crystal; symmetry; method; remark; ΔE_mix vs. I-42d Al2AsSb and I-42d Al2PSb [meV/atom]
Al4AsPSb2; C2, monoclinic; vdW-DF3-opt2; doubtful: it includes the strain energy of another functional's geometry; 1.151